Simulation summary

r2SCAN gives Ba3Ca3Sr2Ta4O18 in P-6 a mean electronic relative permittivity of 3.563, a long-wavelength refractive index (mean over directions) of 1.887 and a birefringence (extraordinary less ordinary index) of -0.109.

AM05 gives SrCdOTe in P6₃mc (remark: doubtful) a mean electronic relative permittivity of 6.275 and a long-wavelength refractive index (mean over directions) of 2.505.

r2SCAN predicts that NaAuF₄ in C2/m has a mean electronic relative permittivity of 2.311 and a long-wavelength refractive index (mean over directions) of 1.520.

r²SCAN+D3(BJ)-ATM predicts that Cs₂Au₂ZnHgTe₄ in C222 has a mean electronic relative permittivity of 6.360 and a long-wavelength refractive index (mean over directions) of 2.522.

PBEsol predicts that Y₄N₂Br₅Cl in Cm has a mean electronic relative permittivity of 4.369 and a long-wavelength refractive index (mean over directions) of 2.090.

r2SCAN gives K₃BrCl₂F₆ in C2/m a mean electronic relative permittivity of 2.076 and a long-wavelength refractive index (mean over directions) of 1.441.

r²SCAN+D3(BJ)-ATM gives TiO2(B) in C2/m (+0.5% uniaxial strain along [001]) a mean electronic relative permittivity of 5.527 and a long-wavelength refractive index (mean over directions) of 2.351. Measurements on unstrained TiO2 (anatase, I41/amd) find a refractive index of 2.6 (at 589 nm, single listed index). Measurements on unstrained TiO2 (rutile, P42/mnm) find an electronic permittivity of 7.37 (weighted mean over directions).

PBEsol predicts that Zn4InGaO7 in P63/mmc (+2.4% biaxial strain in the (0001) plane) (remark: doubtful) has a mean electronic relative permittivity of 4.889 and a long-wavelength refractive index (mean over directions) of 2.211.